DFT results

compound, space group, theory, result
NiN6H12O4, C2/m, r²SCAN+U+rVV10, energy separation between the spin-up and spin-down valence band maxima 1.08 eV; E_CBM(opposite spin) − E_CBM 0.07 eV
NpCsSe2F, P21/m, r²SCAN+rVV10 shifted to the HSE06 gap, 589 nm refractive index along an indicatrix axis inclined at 10° to a 2.02; refractive index at 26° from [001] at a wavelength of 589 nm 2.29; b-axis refractive index at 589 nm 2.55
Al3GaAu2Ca2, Cm, r²SCAN, minimum Au–Al interatomic distance 2.61 Å; minimum Ga–Al interatomic distance 2.71 Å; minimum Ca–Au interatomic distance 2.95 Å
Sn2CuY3, Pnma, r²SCAN, avg. Bader vol. (Y) 18.5 Å3; avg. Bader vol. (Cu) 22.5 Å3; avg. Bader vol. (Sn) 39.0 Å3